Computed values

formula & space group & case & theory & result \\
\hline
Pd2LaCaSi4 & Amm2 & - & PET-OMat-S (machine-learned potential) & average volume per atom 19.4 Å3/atom \\
Sn4PdNiOs2Ta4 & I-4 & -1.5% (001) biaxial strain & PBEsol & average volume per atom 18.8 Å3/atom \\
In2Sr6O & Fm-3m & uniaxial ε_[111] = +1%, ε⊥ = 0 & HSE12s & density of states within about 0.2 eV of the Fermi energy 1.048 states/eV per atom; strain-induced change in total energy 0.604 meV per atom; uniaxial stress (tension positive) 0.575 GPa \\
AlPt3Mg4 & P4/mmm & - & r2SCAN-L & density of states within about 0.2 eV of the Fermi energy 0.321 states/eV per atom \\
MgHgS2 & P3m1 & - & r2SCAN & conduction-band effective mass 0.15 m0 \\
YNaSSe & R3m & - & r2SCAN & absorption edge at α = 10 μm⁻¹ 3.330 eV; reflectance at 589 nm 18.67 %; n at 589 nm 2.522; imaginary part of the refractive index at 589 nm 0.000; n at 193 nm 2.260; imaginary part of the refractive index at 193 nm 1.709 \\
PtCeSi & I41md & under an applied pressure of 1.5 GPa & OFR2 & density of states within about 0.2 eV of the Fermi energy 1.605 states/eV per atom \\
Al2NiIr2MnHf2 & P-4m2 & - & PBEsol & density of states within about 0.2 eV of the Fermi energy 0.524 states/eV per atom; GH 84.46 GPa; VRH-averaged elastic modulus E 223.1 GPa; single-crystal elastic constant C11 334.2 GPa; single-crystal elastic constant C12 122.7 GPa; single-crystal elastic constant C13 167.1 GPa \\
ordered Mg0.25Cd0.25Hg0.5Se & P3m1 & -3% (0001) biaxial strain & r2SCAN & average volume per atom 27.7 Å3/atom \\
Ni3Ru3Ge2Si2 & Cm & -0.5% (010) biaxial strain & PBEsol & density of states within about 0.2 eV of the Fermi energy 0.685 states/eV per atom; strain-induced change in total energy 0.471 meV per atom; mean in-plane stress (negative in compression) -1.149 GPa \\
Na2H16SO12 & P-1 & - & HSE06+D3 & calculated bandgap 7.22 eV \\
ordered In0.25Al0.125Ga0.625P0.75Sb0.25 & Pm & - & HSE06 & calculated bandgap 0.41 eV \\
CoFeCr6B4 & Amm2 & +0.8% (001) biaxial strain & N12 & calculated bandgap 0.00 eV \\
Al3Ru2Mn & P4/mmm & - & WC & average volume per atom 13.2 Å3/atom \\
Hf2VS6 & R-3 & - & PBEsol+DMFT & calculated bandgap 0.00 eV \\
CdLi2GeSe3Te & Cm & - & GW (G0W0@r2SCAN) & calculated direct gap Eg,dir 2.411 eV \\